First-principles data

## amorphous Ge2Sc2O7/4H-SiC insulator-semiconductor interface
r2SCAN with hybrid band edges results
remark: a learned potential made the glass
valence band discontinuity (barrier for holes): 2.563 eV

## amorphous Al2O3 with a largely disordered La3Hf metal gate, with 4.5 interfacial O atoms per nm²
r2SCAN with HSE06 band edges results
remark: a learned potential made the glass; doubtful
p-SBH: 5.366 eV

## amorphous ZrO2 with a SnZr metal gate
r2SCAN with HSE06 band edges results
remark: a learned potential made the glass; doubtful
p-SBH: 4.076 eV

## amorphous B0.7Si0.3O1.65 on 4H-SiC
r2SCAN with hybrid band edges results
remark: a learned potential made the glass
valence band discontinuity (barrier for holes): 3.426 eV

## WSi2 (110)/1L-BiOCl
r2SCAN+rVV10 with HSE06 band edges results
remark: the sheet didn't stay whole; this method failed a lab check: a barrier's change between two contacts, against spectra
p-SBH: 3.979 eV

## amorphous HfO2 with a largely disordered Ba3Ir metal gate
r2SCAN with HSE06 band edges results
remark: a learned potential made the glass; doubtful
p-SBH: 4.672 eV

## amorphous HfO2 with a crystalline AuPt metal gate, with 4.5 interfacial O atoms per nm²
r2SCAN with HSE06 band edges results
remark: a learned potential made the glass; doubtful
p-SBH: 1.596 eV

## amorphous Zn0.6Ti0.4O1.4/4H-SiC insulator-semiconductor interface
r2SCAN with hybrid band edges results
remark: a learned potential made the glass
valence band discontinuity (barrier for holes): 1.814 eV